Simulation summary

T2-Al2C2Mg (#164) by HSE06 hybrid DFT -> calculated smallest direct gap 3.877 eV